First-principles data

- splitting of GeH3-OH at its Ge-O bond by HF with water as the solvent, with 3 extra explicit water molecules and 1 M etchant, via an associative route: ωB97M-V/SMD//B3LYP-D4 (remark: this method missed its lab check; no saddle was found, so a constrained structure stands in for it) electronic energy of the third transition state relative to the separated reactants (Ge-O breaks) -27.4 kJ/mol
- the aqueous cleavage of the Al-N bond of Al(OH)2(H2O)-NHAl(OH)2(H2O) (a cluster model of AlN) by two HF, 3 further explicit waters, etchant at 1 mol/L, its parts already together, a path on which the metal first binds the new group: ωB97M-V/SMD//B3LYP-D4 (remark: this method missed its lab check; no saddle was found, so a constrained structure stands in for it; includes the metal's uptake of water; the metal may hold too few waters; forms with a further bridge, which can be much lower, were left out) electronic energy of the third transition state relative to the separated reactants (Al-N breaks) -127.7 kJ/mol
- the aqueous cleavage of the Si-C bond of Si(CH3)2(OH)-CH3 (a cluster model of a low-k organosilicate) by acid hydrolysis with H3O⁺, 3 further explicit waters, etchant at 1 mol/L, dissociative path: ωB97M-V/SMD//B3LYP-D4 (remark: this method missed its lab check; no saddle was found, so a constrained structure stands in for it; probably too high, as the hydronium must stay beside the bond) electronic energy of the third transition state relative to the separated reactants (Si-O forms and H transfer) 78.0 kJ/mol
- the aqueous cleavage of the Si-O bond of SiF3-OSi(OH)3 (a cluster model of SiO2) by H3PO4 with H3O⁺, 3 further explicit waters, etchant at 1 mol/L, its parts already together, associative path: ωB97M-V/SMD//B3LYP-D4 (remark: this method missed its lab check; a structure keeps a stray imaginary mode; the vibrations don't confirm a saddle) electronic energy of the third transition state relative to the separated reactants (H transfer) -35.7 kJ/mol
- aqueous cleavage of the Hf-O bond of Hf(OH)3-OHf(OH)3 (a cluster model of HfO2) by oxalic acid, 3 additional explicit H₂O, etchant at 1 mol L⁻¹, path starting with binding of the new group at the metal center: ωB97M-V/SMD//B3LYP-D4 (remark: this method missed its lab check; no saddle was found, so a constrained structure stands in for it; includes the metal's uptake of water; the metal may hold too few waters; forms with a further bridge, which can be much lower, were left out) electronic energy of the third transition state relative to the separated reactants (Hf-O breaks) -171.7 kJ/mol
- wet-etch step in which aqueous HF breaks the Si-O bond of SiH3-OSiH3 (a cluster representing HSQ), with 3 extra explicit water molecules and 1 M etchant, via an associative route: ωB97M-V/SMD//B3LYP-D4 (remark: this method missed its lab check; no saddle was found, so a constrained structure stands in for it) electronic energy of the third transition state relative to the separated reactants (Si-O breaks) -15.5 kJ/mol
- Si–N bond cleavage in SiF3-NHSiH3 (silicon nitride cluster model) via acid hydrolysis with aqueous H3O⁺, with 3 extra explicit water molecules and 1 M etchant, via an associative route: ωB97M-V/SMD//B3LYP-D4 (remark: this method missed its lab check; no saddle was found, so a constrained structure stands in for it; probably too high, as the hydronium must stay beside the bond) electronic energy of the third transition state relative to the separated reactants (Si-N breaks) -32.3 kJ/mol
- the aqueous cleavage of the W-O bond of WO2(OH)-OWO2OH (a cluster model of WO3) by H3PO4, 3 further explicit waters, etchant at 1 mol/L, a path on which the metal first binds the new group: ωB97M-V/SMD//B3LYP-D4 (remark: this method missed its lab check; no saddle was found, so a constrained structure stands in for it; includes the metal's uptake of water; the metal may hold too few waters; forms with a further bridge, which can be much lower, were left out) electronic energy of the third transition state relative to the separated reactants (W-O breaks) -60.8 kJ/mol